Simulation summary

Au5Pd4, (001)-oriented film, t_film ≈ 12 Å, surface ∥ parent {100}_cubic, outermost Au → Ag by PBEsol -> mean nearest-neighbor separation 2.779 Å, distance between the outermost atomic planes 10.05 Å, shortest interatomic distance between a substituted site and the remainder of the film 2.855 Å
NbTa4Hf3C8 (P2/m), neutral vacant C site (VC) (next to 3 Hf and 3 Ta), 32-atom supercell by BEEF-vdW -> D(E) averaged from about 0.4 eV below to about 0.4 eV above EF 0.311 states/eV per atom
Nb3B2 (P4/mbm), substitutional Mn impurity at the Nb site (MnNb) (12-fold site), 4.17% Mn-doped by r²SCAN -> D(E) averaged from about 0.4 eV below to about 0.4 eV above EF 0.307 states/eV per atom
AgLaCaTe3 (P21/m) by SevenNet-l3i5+D3(BJ) (machine-learned potential) -> lowest optical phonon frequency at Γ (imaginary shown as negative) 31.22 cm⁻¹